Calculated properties

Formula	Case	Theory	Remark	E_seg at the most favorable segregation site, relative to a substitutional site in bulk Ru (negative if bound) [eV]
Cu at the (10-13)[1-210] symmetric tilt grain boundary in hcp Ru	one solute atom per 0.67 nm²	RPBE	the same calculation in r2SCAN missed its lab check	-0.56